{"compound": "Ti6CuTe2", "space_group": "P-62m", "method": "LDA", "calculated band gap [eV]": 0.0}
{"compound": "V-Fe-Al compound VFe4Al3", "space_group": "P4/mmm", "system": "copper-for-iron substitution (14-fold site), 1 in 16", "method": "r²SCAN", "remark": "doubtful", "density of states within about 0.4 eV of the Fermi level [states/eV per atom]": 0.601, "spin polarisation near the Fermi level [%]": -39.07, "net spin moment of the cell [μB]": 6.4, "largest spin moment on one atom [μB]": 1.991}
{"compound": "Ca-La-Zn-Ga compound Ca2LaZn2Ga2", "space_group": "R-3m", "system": "neutral gallium-on-zinc antisite, 28-atom cell", "method": "HSE12s", "density of states within about 0.4 eV of the Fermi level [states/eV per atom]": 0.410}
{"compound": "Bi3SbS2Se4", "space_group": "Pm", "method": "HISS", "remark": "doubtful: it includes the strain energy of another functional's geometry", "energy of mixing from Bi2SSe2 and Sb2SSe2 in the R-3m structure [meV/atom]": -2.781}
{"compound": "CdHgS2", "space_group": "Pna21", "system": "(100) surface, 14.3 Å film", "method": "PBEsol", "ionization potential [eV]": 5.7}
{"compound": "V3Mo5", "space_group": "Im-3m", "system": "neutral Mo vacancy (next to 2 Mo and 6 V), 32-atom cell, Mo-rich", "method": "PBEsol", "defect formation energy [eV]": 3.8}
{"compound": "ZrCl4 (zirconium chloride)", "space_group": "P2/c", "method": "r2SCAN+D3(BJ)", "energy of formation [eV per atom]": -2.1, "expt.": "formation enthalpy = -980.5 kJ/mol (single crystal, 298 K)"}
{"compound": "beta-W", "system": "(1 1 0) face, 8.0 Å film", "method": "PBEsol", "work function [eV]": 4.7, "expt.": "W (Im-3m): work function = 5.22 eV (single crystal, (110) face, field emission)"}